Simulation summary

a-InGaZnO4 obtained at a quenching rate of 270 K ps⁻¹, In atom (bonded to 5 O; to 6 O without the defect; 2.35 Å from the defect) at an O vacancy (charge +2; the missing O was bonded to 1 In and 2 Ga; nearest metals Ga at 1.6 Å, Ga at 2.1 Å, In at 2.3 Å, In at 3.3 Å and Zn at 3.6 Å) / HSE06 on r2SCAN geometries (remark: such values missed their lab check, which had only other elements; a learned potential made the glass; includes a lasting rearrangement of the glass) / ¹¹⁵In nuclear quadrupole coupling constant (C_Q) 168 MHz